DFT results

compound, case, method, average interatomic distance in the bonds that stretch [angstrom], Cartesian IFC between the bonded atoms in the bond direction [eV/Å²]
(101)-oriented alpha-cristobalite SiO2 with 4.9 Q3 Si-OH surface sites per nm², "band of the antisymmetric Si-O stretch of O bonded to two Si (one mode per cell) at the reacting site before the step O-SiMe3* + WF6 → O-WF5* + SiMe3F (earlier: SiMe3(NMe2) binds at O-H and loses NMe2 as HNMe2), slab model with a cell area of 1.6 nm²", r2SCAN+rVV10, 1.626, 25.6